Simulation summary

When Co substituting for Al at the coincidence interface of RuAl(110) with Ta-terminated WC-type TaN(0001) (one solute atom per 1.51 nm², matched at 6:10 surface cells, rotated by 24.7°, TaN strained by 1.6% and -0.5%) is calculated with PBEsol (remark: not checked against measurements; an idealized interface, with no sites tried inside the TaN), the energy change on moving the solute from a substitutional site in bulk RuAl to the most stable segregation site is -0.60 eV.
We ran HSE06 on r²SCAN+rVV10 geometries on wurtzite-type Al$_{0.67}$Sc$_{0.33}$N with calcium substituted on 2.08% and silicon on 2.08% of the cation sites (zero stress, one Al$_{30}$Sc$_{16}$SiCaN$_{48}$ special quasirandom structure (SQS)) (remark: this method missed its lab check) and found that its computed VBM–CBM gap (counting any defect levels) is 4.68 eV.